Computed values

elemental ruthenium (space group P63/mmc, #194), Nb_Ru at the unstable stacking fault along the 1/3[-12-10] slip path on (10-10); r²SCAN; QTAIM charge of Nb in the site adjacent to the fault plane 1.33 e; dNN(Nb), site closest to fault plane 2.544 angstrom; QTAIM charge of Nb at a site remote from the fault 1.31 e; distance between Nb and its closest neighboring atom, far from the fault 2.671 angstrom; defect relaxation volume away from the fault, in the bulk-like region 4.1 Å³